DFT results

DFT-PBEsol predicts that the (001) surface plane of Pd₄S (P-42₁c, no. 114) (film thickness 8.3 Å) has an E_surf of 1.57 J m⁻².

DFT-PBE predicts that the (100) surface plane of CaN₂ (I4/mmm, no. 139) (film thickness 5.4 Å) has an E_surf of 0.53 J m⁻².

DFT-PBE gives the (010) surface of WMoGe2Si2 (Cm) (4.9 Å film) an E_surf of 2.10 J m⁻².

MACE-MPA-0 (machine-learned potential) gives the (100) surface of RhCo (C2/m) (8.3 Å film) an E_surf of 1.98 J m⁻².

DFT-PBE predicts that the (010) surface plane of NiCoSi₂ (Pmc2₁, no. 26) (film thickness 17.2 Å) (remark: doubtful: it includes the strain energy of another functional's geometry) has an E_surf of 3.14 J m⁻².

DFT-r2SCAN gives the (110) surface plane of B2 AlNi (film thickness 4.0 Å) an E_surf of 1.84 J m⁻².

PBE+D4 gives the (11-20) surface plane of Zn₂HgCdS₄ (P3m1, no. 156) (film thickness 10.0 Å) (remark: doubtful: it includes the strain energy of another functional's geometry) an E_surf of 0.43 J m⁻².

PET-OMAD-S (machine-learned potential) predicts that the (11-20) surface plane of GaTlPAs (P3m1, no. 156) (film thickness 10.2 Å) has an E_surf of 0.36 J m⁻².

PET-OMat-S (machine-learned potential) gives the (001) surface plane of bcc In (film thickness 5.6 Å) an E_surf of 0.41 J m⁻². In experiments on In (I4/mmm), the mean surface energy is 0.674 J/m² (high temperature, near melting point).

DFT-PBE gives the (10-10) surface of TiS (P63/mmc) (13.8 Å film) (remark: doubtful: it includes the strain energy of another functional's geometry) an E_surf of 1.09 J m⁻².

DFT-PBE gives the (001) surface plane of Ti₃Te₄ (C2/m, no. 12) (film thickness 12.4 Å) an E_surf of 0.83 J m⁻².

vdW-DF-C09 predicts that the (0001) surface plane of Co₂Ru (P-3m1, no. 164) (film thickness 18.7 Å) (remark: doubtful: it includes the strain energy of another functional's geometry) has an E_surf of 3.00 J m⁻².